Calculations on GeSiON<sub>2</sub> (Cm) with AFQMC on cohesion (with the RPA's size correction) yield an AFQMC cohesive energy of 5.504 eV/atom and a fraction of the cohesive energy due to electron correlation of 39 %.
In experiments on CaTiO3 (orthorhombic perovskite, Pnma), the density is 4.03 g/cm³. With r²SCAN, we obtain for tetragonal CaTiO3 (I4/mcm) a mass density of 4.04 g/cm³, an energy relative to competing phases of 18 meV atom⁻¹ and an atomisation energy per atom of 6.49 eV/atom.